First-principles data

- gas-phase reaction Ag(iPr-amd) + H2O → Ag(OH) + HiPr-amd, iPr-amd: N,N'-diisopropylacetamidinato: ωB97M-V//PBE0-D3(BJ) (remark: not checked against measurements; the saddle lies below the separated products; the reactants first form a complex; the barrier from the reactants' complex may be much higher) Gibbs free energy of activation at 500 K and 1 bar (one step, relative to separated reactants) 20 kJ mol⁻¹